DFT results

trigonal Pt3S2Se2Te2 (space group P3m1, #156) was studied in DFT-LDA, where its density of states N(E) averaged over approximately EF ± 0.4 eV equals 0.338 states/eV per atom. cubic MgCr5Se8 (space group F-43m, #216) was studied in optB88-vdW (remark: doubtful: the average over energy may be far from the value at the Fermi level itself, and can even change the other way), where its density of states N(E) averaged over approximately EF ± 0.4 eV equals 0.304 states/eV per atom. Within TASK, orthorhombic Ca2Mg2CuSe5 (space group Imm2, #44) is found to have a density of states N(E) averaged over approximately EF ± 0.4 eV of 0.375 states/eV per atom. Within TM, Ir2CuZn (space group P4mm) is found to have a density of states N(E) averaged over approximately EF ± 0.4 eV of 0.724 states/eV per atom. Within MS0, BaSr2IrO6 (space group C2/m) is found to have a density of states N(E) averaged over approximately EF ± 0.4 eV of 0.530 states/eV per atom and a largest on-site spin moment of 0.066 μ_B. W_Ta (site 1 of 3) in rhombohedral Ta6VC7 (space group R-3m, #166) (5.56% W substitution) was studied in HSE06 hybrid DFT, where its density of states N(E) averaged over approximately EF ± 0.4 eV equals 0.283 states/eV per atom. Within HSE06 hybrid DFT, In substituting for Hf (15-fold site) in Hf5Si3 (space group P63/mcm) (1 in 20) is found to have a density of states N(E) averaged over approximately EF ± 0.4 eV of 0.385 states/eV per atom. Within r²SCAN+SOC, Au_Ti in B11 TiAg (space group P4/nmm, #129) (1 out of 16) is found to have a density of states N(E) averaged over approximately EF ± 0.4 eV of 0.608 states/eV per atom. Within DFT (PBEsol), P_Te (5-fold site) in monoclinic Sc4Te4Se (space group C2/m, #12) (1 out of 12) is found to have a density of states N(E) averaged over approximately EF ± 0.4 eV of 0.401 states/eV per atom. Cl_P (4-fold site) in tetragonal Sr2Pd4P3 (space group I-4m2, #119) (1 out of 15) was studied in r2SCAN meta-GGA, where its density of states N(E) averaged over approximately EF ± 0.4 eV equals 0.361 states/eV per atom. Ba_Y (15-fold site) in Mn5Si3-type Y5Si3 (1 out of 20) was studied in DFT (PBEsol), where its density of states N(E) averaged over approximately EF ± 0.4 eV equals 0.702 states/eV per atom. Within r2SCAN meta-GGA, F_O in copper aluminate spinel (1 out of 16) is found to have a density of states N(E) averaged over approximately EF ± 0.4 eV of 0.303 states/eV per atom, a spin polarization P close to the Fermi level of -94.29 %, a net magnetic moment of the simulation cell (spin only) of 3 μ_B and a largest on-site spin moment of 0.622 μ_B. orthorhombic TiAuIn (space group Cmcm, #63) was studied in WC (remark: doubtful: the average over energy may be far from the value at the Fermi level itself, and can even change the other way), where its density of states N(E) averaged over approximately EF ± 0.4 eV equals 0.955 states/eV per atom. Within HSE12, tetragonal MnPd2Au (space group P4/mmm, #123) is found to have a density of states N(E) averaged over approximately EF ± 0.4 eV of 0.216 states/eV per atom, a spin polarization P close to the Fermi level of -1.07 % and a largest on-site spin moment of 4.574 μ_B. Within DFT-LDA, neutral Va_Te (site 5 of 5) in trigonal Zr3SeTe5 (space group P3m1, #156) (periodic cell with 36 atoms) is found to have a density of states N(E) averaged over approximately EF ± 0.4 eV of 0.426 states/eV per atom. Neutral Va_Pt (site 4 of 4) in triclinic Pt8PdAl2 (space group P-1, #2) (periodic cell with 33 atoms) was studied in r2SCAN meta-GGA, where its density of states N(E) averaged over approximately EF ± 0.4 eV equals 0.670 states/eV per atom. Within r2SCAN meta-GGA, orthorhombic ZrNbMo (space group Imma, #74) is found to have a density of states N(E) averaged over approximately EF ± 0.4 eV of 1.048 states/eV per atom. Ta_Y (next to 10 Ga and 3 Ni) in orthorhombic Y2RuNiGa4 (space group Amm2, #38) (1 out of 8) was studied in r2SCAN meta-GGA, where its density of states N(E) averaged over approximately EF ± 0.4 eV equals 0.559 states/eV per atom. Zr_Sc in rhombohedral Sc2NO (space group R-3m, #166) (1 out of 26) was studied in optB88-vdW, where its density of states N(E) averaged over approximately EF ± 0.4 eV equals 0.272 states/eV per atom. tetragonal Ba2LaTi2O7 (space group I4/mmm, #139) was studied in optB88-vdW+U, where its density of states N(E) averaged over approximately EF ± 0.4 eV equals 0.327 states/eV per atom. Na_Li in cubic Rb2LiCdF6 (space group Fm-3m, #225) (1 out of 4) was studied in DFT-LDA, where its density of states N(E) averaged over approximately EF ± 0.4 eV equals 0.699 states/eV per atom. Ag_Ni in cubic Ti2Ni (space group Fd-3m, #227) (1 out of 8) was studied in HSE06 hybrid DFT, where its density of states N(E) averaged over approximately EF ± 0.4 eV equals 0.624 states/eV per atom. tetragonal ErV17B12 (space group P4/m, #83) was studied in DFT (PBEsol), where its density of states N(E) averaged over approximately EF ± 0.4 eV equals 0.612 states/eV per atom, its spin polarization P close to the Fermi level equals -20.20 % and its largest on-site spin moment equals 2.718 μ_B. Within HSE06 hybrid DFT, neutral Co_Cu in tetragonal CuCoAs (space group P4/nmm, #129) (periodic cell with 24 atoms) is found to have a density of states N(E) averaged over approximately EF ± 0.4 eV of 0.224 states/eV per atom, a spin polarization P close to the Fermi level of 28.80 %, a net magnetic moment of the simulation cell (spin only) of 15.07 μ_B and a largest on-site spin moment of 1.844 μ_B. Within r2SCAN meta-GGA, a neutral Ge vacancy (next to 1 Pd and 3 Pt) in PtPdGe4 (space group R-3m) (24-atom cell) is found to have a density of states N(E) averaged over approximately EF ± 0.4 eV of 0.365 states/eV per atom. Ga substituting for Si in CsCl-type CoSi (space group Pm-3m) (1 in 16) was studied in HSE06 hybrid DFT, where its density of states N(E) averaged over approximately EF ± 0.4 eV equals 0.097 states/eV per atom, its spin polarization P close to the Fermi level equals 39.77 %, its net magnetic moment of the simulation cell (spin only) equals 14.95 μ_B and its largest on-site spin moment equals 1.084 μ_B. As substituting for Mo in MoP2 (space group Cmc21) (25% As) was studied in N12, where its density of states N(E) averaged over approximately EF ± 0.4 eV equals 0.287 states/eV per atom. A neutral H interstitial in SiSn (space group Fmmm) (32-atom cell) was studied in HISS, where its density of states N(E) averaged over approximately EF ± 0.4 eV equals 0.152 states/eV per atom. Within BLYP, Nb2AlC MAX phase is found to have a density of states N(E) averaged over approximately EF ± 0.4 eV of 0.376 states/eV per atom. Ir substituting for Rh (13-fold site) in YSc2Rh3 (space group P4/mmm) (1 in 12) was studied in HSE06 hybrid DFT, where its density of states N(E) averaged over approximately EF ± 0.4 eV equals 0.295 states/eV per atom. Ba_Y in tetragonal yttrium dicarbide (space group I4/mmm, #139) (1 out of 8) was studied in HSE12s, where its density of states N(E) averaged over approximately EF ± 0.4 eV equals 0.230 states/eV per atom. Within r2SCAN meta-GGA, a neutral Si vacancy in NbSi (space group P213) (32-atom cell) is found to have a density of states N(E) averaged over approximately EF ± 0.4 eV of 0.508 states/eV per atom.